First-principles data

shorted Hf$_{0.5}$Zr$_{0.5}$O$_{2}$-based FeCAP (Pca21 phase, (111) orientation) with Pt(111) electrodes, 6 cation planes thick, ordered alloy, fcc Pt strained to fit the film, abrupt single-domain model, polarization counted from cubic fluorite, with 1/2 N added for each outermost cation at its top interface by RPBE on r2SCAN+rVV10 geometries (remark: not checked against measurements; an electrode reconstructed) => difference between the polarities in the two interfaces' mean electron barrier (polarized up minus down) -0.36 eV, energy difference between the polarities (polarized up minus down) -0.15 J/m²